tetragonal FeCoAl2 intermetallic (I4/mmm) by PBEsol+DMFT → max. long-lived d moment (PM state) 0.363 Bohr magnetons, largest instantaneous d-shell magnetic moment 1.635 Bohr magnetons, quasiparticle mass enhancement 1/Z 1.474
tetragonal MnFePtNi5 intermetallic (P4/mmm) by PBEsol+DMFT → max. long-lived d moment (PM state) 3.514 Bohr magnetons, largest instantaneous d-shell magnetic moment 3.683 Bohr magnetons
ScRuSn5 (P4/mmm) by PBEsol+DMFT → max. long-lived d moment (PM state) 0.088 Bohr magnetons, largest instantaneous d-shell magnetic moment 1.422 Bohr magnetons, quasiparticle mass enhancement 1/Z 1.050
trigonal MoPbO2 (molybdenum lead oxide) (P3m1) by PBEsol+DMFT → max. long-lived d moment (PM state) 0.381 Bohr magnetons, largest instantaneous d-shell magnetic moment 1.757 Bohr magnetons, quasiparticle mass enhancement 1/Z 1.353
monoclinic Co2Ni intermetallic (C2/m) by PBEsol+DMFT → max. long-lived d moment (PM state) 1.032 Bohr magnetons, largest instantaneous d-shell magnetic moment 1.679 Bohr magnetons, quasiparticle mass enhancement 1/Z 2.553
monoclinic Hf2NbTe3SSe2 (Cm) by PBEsol+DMFT → max. long-lived d moment (PM state) 0.329 Bohr magnetons, largest instantaneous d-shell magnetic moment 1.743 Bohr magnetons, quasiparticle mass enhancement 1/Z 1.158
orthorhombic TaVPt4Ni2 intermetallic (C222) by PBEsol+DMFT → max. long-lived d moment (PM state) 0.548 Bohr magnetons, largest instantaneous d-shell magnetic moment 1.968 Bohr magnetons, quasiparticle mass enhancement 1/Z 1.419
monoclinic Pt2NbS6 (platinum niobium sulfide) (C2/m) by PBEsol+DMFT → max. long-lived d moment (PM state) 0.481 Bohr magnetons, largest instantaneous d-shell magnetic moment 1.692 Bohr magnetons, quasiparticle mass enhancement 1/Z 1.277
Ca2LuPd7P3 (I-4m2) by PBEsol+DMFT → max. long-lived d moment (PM state) 0.024 Bohr magnetons, largest instantaneous d-shell magnetic moment 0.681 Bohr magnetons, quasiparticle mass enhancement 1/Z 1.006
Ru2CuAl6 (C2/m), Immm order by PBEsol+DMFT → max. long-lived d moment (PM state) 0.075 Bohr magnetons, largest instantaneous d-shell magnetic moment 1.349 Bohr magnetons, quasiparticle mass enhancement 1/Z 1.069
C15 Cr2Ti, -2.4% uniaxial strain along [111] by PBEsol+DMFT → max. long-lived d moment (PM state) 0.141 Bohr magnetons, largest instantaneous d-shell magnetic moment 1.984 Bohr magnetons, quasiparticle mass enhancement 1/Z 1.220
cubic Ti3Ge (titanium germanide) (Pm-3n) by PBEsol+DMFT → max. long-lived d moment (PM state) 0.286 Bohr magnetons, largest instantaneous d-shell magnetic moment 1.670 Bohr magnetons, quasiparticle mass enhancement 1/Z 1.293
orthorhombic CoNi7B4 (cobalt nickel boride) (Amm2) by PBEsol+DMFT → max. long-lived d moment (PM state) 0.377 Bohr magnetons, largest instantaneous d-shell magnetic moment 1.459 Bohr magnetons, quasiparticle mass enhancement 1/Z 1.473
Ni, -0.75% uniaxial strain along [111] by PBEsol+DMFT → max. long-lived d moment (PM state) 0.313 Bohr magnetons, largest instantaneous d-shell magnetic moment 1.038 Bohr magnetons, quasiparticle mass enhancement 1/Z 2.231
tetragonal Co2B (cobalt boride) (I4/mcm), at 7.5 GPa by PBEsol+DMFT → max. long-lived d moment (PM state) 0.435 Bohr magnetons, largest instantaneous d-shell magnetic moment 1.482 Bohr magnetons, quasiparticle mass enhancement 1/Z 1.736
tetragonal Sc2MnAgC (scandium manganese silver carbide) (P4/mmm), +0.75% shear strain between [001] and [110] by PBEsol+DMFT → max. long-lived d moment (PM state) 2.528 Bohr magnetons, largest instantaneous d-shell magnetic moment 2.959 Bohr magnetons